Calculated properties

## Si(100) 2×1 with both atoms of every dimer bearing one H, after 1.7 HCl per nm² have adsorbed, reaction HCl(g) → HCl(surface, split or whole), in-plane supercell area: 1.18 nm2
RPBE//r²SCAN+rVV10 results
remark: r2SCAN+rVV10 missed its lab check on metals; a rebuilt layer, which a real surface needn't reach
mean reaction energy between zero coverage and this coverage: -0.53 eV
average ΔE of reaction over the coverage range from 0.8 per nm² to the present coverage: -0.50 eV

## pre-reactive complex for the protonolysis reaction WCl5 + HCOOH → W(HCOO)Cl4 + HCl in the gas phase, 2S+1 = 2
ωB97X-D3(BJ) results
S_rel (298 K, 1 bar, separated reactants as zero): -160.2 J/(mol K)
q_Hirshfeld (first reactant fragment): -0.17 e
α minus β electron population on the first reactant's atoms: 0.97

## AlN(0001), with three F for every four top Al atoms, surface Al atom (bonded to 3 N, and to Cl of the adsorbate; 1.7 Å below the adsorbate-free surface's top heavy atom) beside reacted HCl (split into Cl (on Al) and H (on F)), coverage 1.00 per nm²
r²SCAN ΔSCF on r²SCAN+rVV10 geometries results
remark: its lab check passed, but had no case like this; the slab has an unscreened polarization field; the slab's own field lowers the top's lines by roughly 0.55 eV against the substrate's; its calibration, in a metal, may not carry over; other products may be lower
Al 2p3/2 core-electron binding energy (CEBE) from the adsorbate-free substrate's vacuum level on a scale anchored to one measured line: 80.23 eV

## near-interfacial H_i defect in the SiO2-on-4H-SiC(1-100) structure, 2.3 Å into the amorphous SiO2 from interface 1, bonded to 1 O at charge +1, bonded to 1 O at charge -1, Fermi level at the VBM of 4H-SiC, against H2 molecules
HSE06 results
remark: one site in one model; probably a metastable form; the H stays a proton, with its electrons on the stack's own atoms; not checked against measurements
defect formation energy in charge state 0: 0.56 eV
defect formation energy in charge state -1: 2.06 eV